DFT results

SevenNet-l3i5 (machine-learned potential) run on orthorhombic BaSr3O3 [No. 44] finished: Hill shear modulus = 11.42 GPa, polycrystalline Young's modulus (Hill) = 31.40 GPa, maximum phonon frequency at Γ (simulation cell) = 328.3 cm-1, configurational energy (R3m ordering taken as zero) = 1.603 meV per atom, Poisson's ratio ν_H in the Hill approximation = 0.375, longitudinal acoustic velocity (polycrystalline average) = 3.892 km s⁻¹
PET-OMat-S (machine-learned potential) run on orthorhombic FeSn2 [No. 70] finished: Hill shear modulus = 52.41 GPa, polycrystalline Young's modulus (Hill) = 129.5 GPa, Poisson's ratio ν_H in the Hill approximation = 0.235, longitudinal acoustic velocity (polycrystalline average) = 4.237 km s⁻¹, S-wave velocity of the polycrystalline material = 2.493 km s⁻¹, Debye temperature Θ_D from the average sound velocity = 306.9 K
r²SCAN+rVV10 run on monoclinic InSb3STe5 [No. 8] finished: Hill shear modulus = 15.81 GPa, polycrystalline Young's modulus (Hill) = 39.84 GPa, Poisson's ratio ν_H in the Hill approximation = 0.260
PET-OMat-S (machine-learned potential) run on rhombohedral In2Ga5As6Sb [No. 160] finished: Hill shear modulus = 30.30 GPa, polycrystalline Young's modulus (Hill) = 76.22 GPa, C11 = 96.67 GPa, C12 = 31.59 GPa, C13 = 26.79 GPa, C33 = 108.5 GPa
PET-OMat-S (machine-learned potential) run on Co2Cu4Al [C2/m] finished: Hill shear modulus = 56.90 GPa, polycrystalline Young's modulus (Hill) = 151.1 GPa, Poisson's ratio ν_H in the Hill approximation = 0.327, longitudinal acoustic velocity (polycrystalline average) = 5.248 km s⁻¹, S-wave velocity of the polycrystalline material = 2.658 km s⁻¹, Debye temperature Θ_D from the average sound velocity = 390.2 K
vdW-DF-C09 run on tetragonal LiSr2AuO4 [No. 123] finished: Hill shear modulus = 56.23 GPa, polycrystalline Young's modulus (Hill) = 141.9 GPa, C11 = 245.4 GPa, C12 = 54.06 GPa, C13 = 34.95 GPa
SevenNet-l3i5 (machine-learned potential) run on orthorhombic ZrFeS2 [No. 51] (remark: not the ground state) finished: Hill shear modulus = 39.89 GPa, polycrystalline Young's modulus (Hill) = 105.2 GPa, Poisson's ratio ν_H in the Hill approximation = 0.319, longitudinal acoustic velocity (polycrystalline average) = 5.393 km s⁻¹, S-wave velocity of the polycrystalline material = 2.781 km s⁻¹, Debye temperature Θ_D from the average sound velocity = 360.6 K
PET-OMat-S (machine-learned potential) run on TaTiV5Pd [Immm] finished: Hill shear modulus = 39.08 GPa, polycrystalline Young's modulus (Hill) = 108.9 GPa, Poisson's ratio ν_H in the Hill approximation = 0.393, longitudinal acoustic velocity (polycrystalline average) = 5.140 km s⁻¹, S-wave velocity of the polycrystalline material = 2.159 km s⁻¹, Debye temperature Θ_D from the average sound velocity = 297.4 K
PET-OMat-S (machine-learned potential) run on MgNiO2 [Pmmm] finished: Hill shear modulus = 94.16 GPa, polycrystalline Young's modulus (Hill) = 236.2 GPa, Poisson's ratio ν_H in the Hill approximation = 0.254, longitudinal acoustic velocity (polycrystalline average) = 7.550 km s⁻¹, S-wave velocity of the polycrystalline material = 4.335 km s⁻¹, Debye temperature Θ_D from the average sound velocity = 676.2 K
PET-OMat-S (machine-learned potential) run on Zr2VTe4 [P-1] finished: Hill shear modulus = 31.92 GPa, polycrystalline Young's modulus (Hill) = 80.63 GPa, maximum phonon frequency at Γ (simulation cell) = 213.1 cm-1, Poisson's ratio ν_H in the Hill approximation = 0.263, longitudinal acoustic velocity (polycrystalline average) = 3.832 km s⁻¹, S-wave velocity of the polycrystalline material = 2.173 km s⁻¹
PET-OMat-S (machine-learned potential) run on cubic Nb3Cu [No. 223] finished: Hill shear modulus = 57.47 GPa, polycrystalline Young's modulus (Hill) = 153.8 GPa, C11 = 298.9 GPa, C12 = 88.48 GPa, C44 = 37.41 GPa, Poisson's ratio ν_H in the Hill approximation = 0.338
BEEF-vdW run on rhombohedral CdInSbS [No. 160] finished: Hill shear modulus = 16.47 GPa, polycrystalline Young's modulus (Hill) = 43.18 GPa, C11 = 62.96 GPa, C12 = 26.11 GPa, C13 = 23.12 GPa, C33 = 71.43 GPa
SevenNet-0 (machine-learned potential) run on monoclinic InGa3Al4N2As6 [No. 8] finished: Hill shear modulus = 22.85 GPa, polycrystalline Young's modulus (Hill) = 60.52 GPa, Poisson's ratio ν_H in the Hill approximation = 0.324, longitudinal acoustic velocity (polycrystalline average) = 4.541 km s⁻¹, S-wave velocity of the polycrystalline material = 2.316 km s⁻¹, Debye temperature Θ_D from the average sound velocity = 275.1 K
PET-OMat-S (machine-learned potential) run on tetragonal LiAlS2 [No. 122] finished: Hill shear modulus = 24.06 GPa, polycrystalline Young's modulus (Hill) = 61.42 GPa, C11 = 67.96 GPa, C12 = 28.88 GPa, C13 = 38.34 GPa, C33 = 64.96 GPa
PET-OMat-S (machine-learned potential) run on orthorhombic La5As4Sb [No. 71] finished: Hill shear modulus = 33.87 GPa, polycrystalline Young's modulus (Hill) = 85.77 GPa, Poisson's ratio ν_H in the Hill approximation = 0.266, longitudinal acoustic velocity (polycrystalline average) = 4.203 km s⁻¹, S-wave velocity of the polycrystalline material = 2.372 km s⁻¹, Debye temperature Θ_D from the average sound velocity = 250.6 K
MACE-MPA-0 (machine-learned potential) run on trigonal Ti3MoPd2 [No. 164] finished: Hill shear modulus = 31.72 GPa, polycrystalline Young's modulus (Hill) = 89.44 GPa, C11 = 223.6 GPa, C12 = 147.7 GPa, C13 = 123.1 GPa, C33 = 253.7 GPa